First-principles data

| formula | case | functional | remark | distance from Cu to N (the 2 nearest N) [Å] | stretching force constant between Cu and N (the 2 nearest N) [eV/Å²] | distance from Cu to N (the 3rd to 4th nearest N) [Å] | stretching force constant between Cu and N (the 3rd to 4th nearest N) [eV/Å²] |
|---|---|---|---|---|---|---|---|
| alpha-gallium mononitride | Cu on the Ga site, neutral defect with 2 unpaired electrons | r2SCAN | rough, as its electronic state depends on the k-points | 1.96 | 5.9 | 2.00 | 3.8 |